Simulation summary

| Crystal | Symmetry | Case | Method | Remark | Result | measured |
|---|---|---|---|---|---|---|
| graphite (C) | P6$_3$/mmc | neutral C self-interstitial (C$_{i}$), 36-atom cell, chemical potentials of the pure elements | DFT-PBE | doubtful: it includes the strain energy of another functional's geometry | formation energy 7.45 eV | - |
| Co | Fm-3m | - | DFT-PBE | - | lattice constant a 3.514 Å; density 9.020 g/cm³; mean distance to the nearest neighbour 2.485 Å; mean distance from Co to its 12 nearest neighbours 2.485 Å | a = 3.54 Å (γ, fcc, high-temperature phase), density = 8.789 g/cm³ (α (cubic)) |
| SnOS | P213 | - | revTPSS | doubtful: it includes the strain energy of another functional's geometry | formation energy -0.94 eV/atom | - |
| eta-AuSn$_4$ | Ccce | (001) surface, 6.7 Å thick | DFT-PBE | - | work function 3.99 eV | - |
| Sc5InN6 | P-3m1 | - | TPSS | - | theoretical widest gap near the Fermi level 0.386 eV; theoretical gap between filled and empty levels 0.386 eV | - |
| Ba2SnPbZr4O12 | Amm2 | - | DFT-r2SCAN | - | volume 14.7 Å³/atom | - |
| MgZn$_2$O$_3$ | C2 | (100) surface, 14.5 Å thick | DFT-PBE | - | electron affinity 3.90 eV | - |
| Hf$_3$ZrO$_8$ | I$\bar{4}$2m | - | WC | - | theoretical widest gap near the Fermi level 4.407 eV; theoretical gap between filled and empty levels 4.407 eV | - |
| Co$_3$Al$_2$Fe | P$\bar{3}$m1 | - | MS2 | - | magnetic moment 0.84 μB/atom | - |
| GeSi$_2$C$_2$Sn | P3m1 | neutral Si on the Sn site (SiSn) (site 2 of 2), 36-atom cell, chemical potentials of the pure elements | DFT-PBE | - | formation energy -1.47 eV | - |
| IrAl | - | (110) film, about 11 Å thick, with W for the outermost Al | DFT-PBEsol | - | work function 5.00 eV | - |
| TiPtSe$_4$ | P$\bar{3}$m1 | - | PBE+D3(BJ) | - | lattice constant a 3.637 Å; lattice constant c 10.81 Å | - |